Computed values

According to optB88-vdW, tetragonal ordered K0.5Na0.5F [P4/mmm, No. 123] (remark: doubtful: the cell and its end members may not have kept one structure) has an alloy formation enthalpy from the Fm-3m parent compounds NaF and KF of 80.37 meV/atom.